With PET-MAD-S 1.6 (machine-learned potential), we obtain for YTi2N3 in I4/mmm a lowest zone-center optical phonon frequency (negative if imaginary) of 80.10 1/cm. With r2SCAN, we obtain for tetragonal YRu₂P₂ in No. 139 (+3.38% shear strain between [100] and [001]) a lowest zone-center optical phonon frequency (negative if imaginary) of 100.8 1/cm. Calculations on trigonal ordered ZnSe₀.₅Te₀.₅ in No. 156 with PET-MAD-S 1.6 (machine-learned potential) yield a lowest zone-center optical phonon frequency (negative if imaginary) of 29.88 1/cm, an average κ_L at room temperature of 10.65 W/m·K, a κ_ph(300 K) perpendicular to the c axis of 11.59 W/m·K, a c-axis phonon thermal conductivity κ_ph at room temperature of 8.756 W/m·K and an average lattice thermal conductivity of the isotopically pure crystal at room temperature of 11.11 W/m·K. Calculations on tetragonal Sn₄C₃Ge in No. 121 with PET-MAD-S 1.6 (machine-learned potential) yield a lowest zone-center optical phonon frequency (negative if imaginary) of 92.80 1/cm. Calculations on PdCu7 in Fm-3m with PBEsol yield a lowest zone-center optical phonon frequency (negative if imaginary) of 106.3 1/cm, a total EPC strength λ of 0.095 and an electron mean free path at room temperature of 43.51 nm. With GFN1-xTB (tight binding), we obtain for tetragonal Al₅P₂As₂Sb in No. 119 a lowest zone-center optical phonon frequency (negative if imaginary) of 17.77 1/cm. Calculations on Pt6SnPb5 in R32 (-0.75% biaxial strain in the (0001) plane) with r2SCAN yield a lowest zone-center optical phonon frequency (negative if imaginary) of 54.37 1/cm. Calculations on Zr3Cu2AuAl3 in P-62m with PET-MAD-S 1.6 (machine-learned potential) yield a lowest zone-center optical phonon frequency (negative if imaginary) of 99.53 1/cm. With N12, we obtain for Ba3Se2Te in P-3m1 a lowest zone-center optical phonon frequency (negative if imaginary) of 54.22 1/cm, an orientationally averaged electronic relative permittivity ε_r,∞ of 5.567 and a static refractive index n(0) averaged over directions of 2.359. Calculations on hexagonal boron nitride (BN) in No. 187 (at 3 GPa) with rev-vdW-DF2 yield a lowest zone-center optical phonon frequency (negative if imaginary) of 68.50 1/cm. With SOGGA, we obtain for SrHgSi in P63/mmc (+0.8% uniaxial strain along [0001]) a lowest zone-center optical phonon frequency (negative if imaginary) of 51.00 1/cm. Calculations on orthorhombic BaCaZnTe₃ in No. 63 (+4.5% shear strain between [001] and [100]) with r2SCAN yield a lowest zone-center optical phonon frequency (negative if imaginary) of 29.27 1/cm, an orientationally averaged electronic relative permittivity ε_r,∞ of 6.402 and a static refractive index n(0) averaged over directions of 2.530. Calculations on tetragonal PtAuAgZn in No. 99 with PBEsol yield a lowest zone-center optical phonon frequency (negative if imaginary) of 63.02 1/cm, an ab-plane electron-phonon resistivity at room temperature of 3.872 μΩ-cm, a phonon contribution to the c-axis resistivity at room temperature of 3.757 μΩ-cm, a total EPC strength λ of 0.182 and an electron mean free path at room temperature of 28.32 nm. With rVV10, we obtain for hexagonal YHBrI in No. 186 a lowest zone-center optical phonon frequency (negative if imaginary) of 18.39 1/cm. Calculations on tetragonal LaIr₂B₂C in No. 139 with HSE06 yield a lowest zone-center optical phonon frequency (negative if imaginary) of 103.8 1/cm. Calculations on Al3N2As in P3m1 with PBEsol yield a lowest zone-center optical phonon frequency (negative if imaginary) of 44.59 1/cm. Calculations on Co5Al4Ge in P4/mmm (-0.5% uniaxial strain along [001]) with PBEsol yield a lowest zone-center optical phonon frequency (negative if imaginary) of 92.26 1/cm. Calculations on hexagonal WPd₃ in No. 194 (on the lattice of WRh3) with HSE06 yield a lowest zone-center optical phonon frequency (negative if imaginary) of 97.53 1/cm. Calculations on tetragonal strontium thioaluminate (SrAl₂S₄) in No. 97 (on the lattice of BaAl2S4) with HISS yield a lowest zone-center optical phonon frequency (negative if imaginary) of 47.20 1/cm. Calculations on tetragonal NiAlGe in No. 129 with SG4 yield a lowest zone-center optical phonon frequency (negative if imaginary) of 124.0 1/cm. Calculations on monoclinic fluorine (F) in No. 12 (at 1.5 GPa) with optB86b-vdW yield a lowest zone-center optical phonon frequency (negative if imaginary) of 76.90 1/cm. Calculations on monoclinic Mg₂SrWO₆ in No. 12 (on the lattice of Cd2SrWO6) with PBEsol yield a lowest zone-center optical phonon frequency (negative if imaginary) of -84.82 1/cm, an orientationally averaged electronic relative permittivity ε_r,∞ of 4.316 and a static refractive index n(0) averaged over directions of 2.078. Calculations on monoclinic Pb₂SnZnTe₄ in No. 6 with r2SCAN yield a lowest zone-center optical phonon frequency (negative if imaginary) of 20.40 1/cm, an orientationally averaged electronic relative permittivity ε_r,∞ of 9.979 and a static refractive index n(0) averaged over directions of 3.159. Calculations on rhombohedral Mo₂Cr₃Fe in No. 166 (+3% uniaxial strain along [11-20]) with PBEsol yield a lowest zone-center optical phonon frequency (negative if imaginary) of 119.3 1/cm. With r2SCAN, we obtain for trigonal TiSi₃C₄ in No. 156 (+1.6% uniaxial strain along [0001]) a lowest zone-center optical phonon frequency (negative if imaginary) of 116.4 1/cm, an average κ_L at room temperature of 133.4 W/m·K, a κ_ph(300 K) perpendicular to the c axis of 175.0 W/m·K, a c-axis phonon thermal conductivity κ_ph at room temperature of 50.11 W/m·K and an average lattice thermal conductivity of the isotopically pure crystal at room temperature of 150.3 W/m·K. Calculations on rhombohedral Na₂SrGeBr₆ in No. 146 (on the lattice of Na2SrSnBr6) with PBEsol yield a lowest zone-center optical phonon frequency (negative if imaginary) of 45.75 1/cm. Calculations on rhombohedral CaHgAsCl in No. 166 with PET-OMAD-S+D3(BJ) (machine-learned potential) yield a lowest zone-center optical phonon frequency (negative if imaginary) of 33.12 1/cm. With BEEF-vdW, we obtain for L10 titanium aluminide (-3% uniaxial strain along [001], other dimensions held) a lowest zone-center optical phonon frequency (negative if imaginary) of 284.7 1/cm. Calculations on In2AlP2As in Cm (at 1 GPa) with SevenNet-0+D3(BJ) (machine-learned potential) yield a lowest zone-center optical phonon frequency (negative if imaginary) of 42.95 1/cm. Calculations on cubic Cs₂RbAsF₆ in No. 225 (-0.8% uniaxial strain along [110]) with PET-MAD-S 1.6 (machine-learned potential) yield a lowest zone-center optical phonon frequency (negative if imaginary) of -66.51 1/cm. Calculations on tetragonal LaPdGe₂Si in No. 107 (-2% biaxial strain in the (100) plane) with r2SCAN yield a lowest zone-center optical phonon frequency (negative if imaginary) of 93.30 1/cm. Calculations on ε-molybdenum trioxide (+1.5% uniaxial strain along [001], other dimensions held) with rVV10 yield a lowest zone-center optical phonon frequency (negative if imaginary) of 88.65 1/cm.